Calculated properties

## TaHf2NbSi4 (space group Pmmm, orthorhombic)
GGA-PBEsol results
DOS within ~0.4 eV of EF: 0.491 states/eV per atom